First-principles data

monoclinic Rh1 Y2 Zn1 (P21/m) by r²SCAN → optical absorption per unit volume of a small spherical particle in water between 400 and 700 nm 20 μm²/μm³, optical absorption per unit volume of a small spherical particle in water between 700 and 1350 nm 6.0 μm²/μm³
monoclinic Br6 Ge1 Np1 (C2/m) by r2SCAN+rVV10 shifted to the HSE06 gap → real part of the refractive index for E ∥ b at 589 nm 2.19, refractive index at 48° from [001] at a wavelength of 589 nm 2.40, refractive index at 589 nm for light polarized at 31° to a 2.95